Calculated properties

Compound; Case; Theory; Remark; Quadrupole coupling C_Q of ⁷¹Ga [MHz]
amorphous InGaZnO_x (In/Ga/Zn molar ratio 1/4/1); Ga atom (bonded to 5 O at 1.88 to 1.98 Å), quenched sample no. 3, free of defects; HSE06 on r²SCAN geometries; "such values missed their lab check; a learned potential made the glass"; -11.2